First-principles data

MoKF4 (space group Cmcm); r2SCAN meta-GGA; ρ: 3.46 g/cc; energy relative to competing phases: 23 meV/atom; cohesive energy E_c: 4.46 eV/atom